DFT results

Calculations on gaseous TiCpCl (name: chloro(cyclopentadienyl)titanium) with ωB97M-V//ωB97X-D3(BJ) yield a Ti 3d character of the vertically ionized orbital of 70 %, a Ti 4s character of the vertically ionized orbital of 23 % and a root-mean-square radius of the orbital emptied on vertical ionisation of 1.4 Å. Calculations on gaseous TiCl2(NH2) (name: amidodichlorotitanium) with ωB97M-V//ωB97X-D3(BJ) yield a Ti 3d character of the vertically ionized orbital of 79 %, a Ti 4s character of the vertically ionized orbital of 12 %, a share of the vertical-ionization hole orbital not accounted for by the isolated atoms' occupied shells of 6 % and a root-mean-square radius of the orbital emptied on vertical ionisation of 1.2 Å. Calculations on gaseous TiCl(OMe)2 (name: chlorodimethoxotitanium) with ωB97M-V//ωB97X-D3(BJ) yield a Ti 3d character of the vertically ionized orbital of 78 %, a Ti 4s character of the vertically ionized orbital of 14 %, a share of the vertical-ionization hole orbital not accounted for by the isolated atoms' occupied shells of 6 % and a root-mean-square radius of the orbital emptied on vertical ionisation of 1.2 Å. Calculations on gaseous TiCl(NMe2) (name: chloro(dimethylamido)titanium) with ωB97M-V//ωB97X-D3(BJ) yield a Ti 3d character of the vertically ionized orbital of 58 %, a Ti 4s character of the vertically ionized orbital of 35 %, a share of the vertical-ionization hole orbital not accounted for by the isolated atoms' occupied shells of 4 % and a root-mean-square radius of the orbital emptied on vertical ionisation of 1.5 Å. With ωB97M-V//ωB97X-D3(BJ), we obtain for gaseous TiCpBr (name: bromo(cyclopentadienyl)titanium) a Ti 3d character of the vertically ionized orbital of 71 %, a Ti 4s character of the vertically ionized orbital of 21 % and a root-mean-square radius of the orbital emptied on vertical ionisation of 1.4 Å.